Simulation summary

MACE-MPA-0 (machine-learned potential) predicts that NbW₄Mo (No. 12) (uniaxially strained by -3% along [010]) has an atomic volume of 16.2 A^3/atom. HSE06+D3 predicts that PdS₂Cl₆ (No. 2) has a longest Cl–X distance (X = first-shell neighbor) of 2.298 Å. optB88-vdW gives SrCu₃Zn₂ (No. 191) (at the lattice parameters of SrRh₃Zn₂) a calculated band gap of 0.00 eV. HSE06+D3(BJ) predicts that In6Te3Se2S (P1) (remark: doubtful: it relaxed to a cell whose proportions differ from the given one's by over 8%) has a calculated band gap of 1.34 eV.